Calculated properties

Within r2SCAN, ordered Mg0.75Cd0.25S (#215) is found to have a peak electromechanical coupling k² of the shear thickness mode of 4.7 %, a maximum e31,f of 0.31 C m⁻² and a highest piezoelectric harvester figure of merit of 1.6 GPa.
BaGa2SiS6 (#1) was studied in r2SCAN, where its peak electromechanical coupling k² of the shear thickness mode equals 4.5 %, its maximum e31,f equals 0.36 C m⁻² and its highest piezoelectric harvester figure of merit equals 1.2 GPa.
Within r2SCAN+rVV10 and HSE06, hexagonal CsCuCl3 (#178) is found to have a peak electromechanical coupling k² of the shear thickness mode of 0.0 %, a maximum e31,f of 0.02 C m⁻² and a highest piezoelectric harvester figure of merit of 0.01 GPa.
LaCuFeO4(O2) (#1) was studied in r2SCAN+U and HSE06, where its peak electromechanical coupling k² of the shear thickness mode equals 7.9 %, its maximum e31,f equals 1.03 C m⁻² and its highest piezoelectric harvester figure of merit equals 9.8 GPa.
Ag3Mg2SbO6 (#151) was studied in r2SCAN, where its peak electromechanical coupling k² of the shear thickness mode equals 0.0 %, its maximum e31,f equals 0.00 C m⁻² and its highest piezoelectric harvester figure of merit equals 0 GPa.
MgNiF4 (#109) was studied in r2SCAN+U and HSE06, where its peak electromechanical coupling k² of the shear thickness mode equals 0.0 %, its maximum e31,f equals 0.01 C m⁻² and its highest piezoelectric harvester figure of merit equals 0 GPa.
Within r2SCAN+U and PBEsol+U, PdCrSbO6 (P42nm) is found to have a peak electromechanical coupling k² of the shear thickness mode of 0.0 %, a maximum e31,f of 0.06 C m⁻² and a highest piezoelectric harvester figure of merit of 0.03 GPa.
Sr2InTiS5 (#36) was studied in r2SCAN and HSE06, where its peak electromechanical coupling k² of the shear thickness mode equals 1.5 %, its maximum e31,f equals 0.10 C m⁻² and its highest piezoelectric harvester figure of merit equals 0.07 GPa.
Within r2SCAN, CsCa(CO3)F (#189) is found to have a peak electromechanical coupling k² of the shear thickness mode of 0.0 %, a maximum e31,f of 0.01 C m⁻² and a highest piezoelectric harvester figure of merit of 0 GPa.
Within r2SCAN, ordered Ba0.75Sr0.25MoO4 (#1) is found to have a peak electromechanical coupling k² of the shear thickness mode of 0.3 %, a maximum e31,f of 0.11 C m⁻² and a highest piezoelectric harvester figure of merit of 0.13 GPa.
Within r2SCAN+U and HSE06, Mn2TiSnO6 (#146) is found to have a peak electromechanical coupling k² of the shear thickness mode of 3.7 %, a maximum e31,f of 0.78 C m⁻² and a highest piezoelectric harvester figure of merit of 3.1 GPa.
C3H3LiMnO6 (#198) was studied in r2SCAN+U+rVV10 and HSE06, where its peak electromechanical coupling k² of the shear thickness mode equals 3.9 %, its maximum e31,f equals 0.16 C m⁻² and its highest piezoelectric harvester figure of merit equals 0.59 GPa.
Within r2SCAN, PtSnSe (P213) is found to have a peak electromechanical coupling k² of the shear thickness mode of 0.0 %, a maximum e31,f of 0.06 C m⁻² and a highest piezoelectric harvester figure of merit of 0.01 GPa.
HgBeTe2 (#8) was studied in r2SCAN+rVV10 and r2SCAN, where its peak electromechanical coupling k² of the shear thickness mode equals 0.4 %, its maximum e31,f equals 0.21 C m⁻² and its highest piezoelectric harvester figure of merit equals 0.34 GPa.
La3InSe6 (Cmc21) was studied in r2SCAN+rVV10 and r2SCAN, where its peak electromechanical coupling k² of the shear thickness mode equals 0.1 %, its maximum e31,f equals 0.09 C m⁻² and its highest piezoelectric harvester figure of merit equals 0.06 GPa.
Zn3BeS4 (#160) was studied in r2SCAN, where its peak electromechanical coupling k² of the shear thickness mode equals 0.1 %, its maximum e31,f equals 0.09 C m⁻² and its highest piezoelectric harvester figure of merit equals 0.11 GPa.